DFT results

PBEsol predicts that strained Ge(111) (+0.7%) functionalized with ⅔ monolayer of Sb and ⅓ monolayer of H (remark: counted from the hydrogen-terminated face) has a surface stress increment of -0.500 N/m.
VASP (PBE) gives ⅓ Br + ⅓ Cl + ⅓ F on Si(111) at +1% strain (remark: counted from the hydrogen-terminated face) a surface stress increment of -0.224 N/m.
PBEsol predicts that NC on the Si face of 3C-SiC(111) at −1% strain (remark: counted from the hydrogen-terminated face) has a surface stress increment of -2.36 N/m.
Our DFT code (LDA) gives the 1:1:1 Br/CN/I-terminated Si(111) surface (ε = −2%) (remark: counted from the hydrogen-terminated face) a surface stress increment of -0.485 N/m.
VASP (PBE) predicts that an equimolar mixed monolayer of CN, F and P chemisorbed on C-terminated 3C-SiC(111) strained by −1.5% (remark: counted from the hydrogen-terminated face) has a surface stress increment of -4.53 N/m.